CoAu2AgIn in P3m1
functional: r²SCAN
average DOS within approximately ±0.2 eV of the Fermi level: 0.370 states/eV per atom
near-EF spin polarization: -23.01 %
maximum local spin moment: 1.978 μB

V₂MgF₆ in C2/m, monoclinic
functional: r²SCAN
remark: not the ground state
maximum local spin moment: 2.423 μB